DFT results

TiHF3···GeH3F product complex formed by gas-phase ligand exchange between TiF4 and GeH4, singlet; ωB97X-D3(BJ); Ti–F distance (bond broken in the reaction) 2.21 angstrom; Mayer bond order (MBO) of the Ti–F bond cleaved during the reaction 0.22; Ge–H distance (bond broken in the reaction) 3.87 angstrom; Mayer bond order (MBO) of the Ge–H bond cleaved during the reaction 0.00; Ti–H distance (bond formed in the reaction) 1.67 angstrom; MBO(Ti–H) for the bond formed during the reaction 0.97
pre-reaction complex of the gas-phase protolysis Ti(OH)3F + H2O → Ti(OH)4 + HF, singlet; ωB97X-D3(BJ); Ti–F distance (bond broken in the reaction) 1.80 angstrom; Mayer bond order (MBO) of the Ti–F bond cleaved during the reaction 0.86; H–O distance (bond broken in the reaction) 0.97 angstrom; Mayer bond order (MBO) of the H–O bond cleaved during the reaction 0.96; Ti–O distance (bond formed in the reaction) 2.42 angstrom; MBO(Ti–O) for the bond formed during the reaction 0.28